Simulation summary

Calculations on the (010) surface of In3P2As [Imm2] (6.3 Å film) with PET-OMAD-S (machine-learned potential) yield a γ_surf of 0.71 J/m2.
Calculations on monoclinic PdSeS (010) [P21/c] (8.6 Å film) with PBEsol yield an electron work function of 4.80 eV.
With r²SCAN+D3(BJ), we obtain for monoclinic ordered MoS0.25Se1.75 [Pm] a length of lattice vector a of 5.690 Å, a b of 3.286 Å and a c of 12.95 Å.
With PW91, we obtain for monoclinic SnGe2Te3 (010) [Cm] (4.3 Å film) a theoretical min. direct gap of 0.554 eV.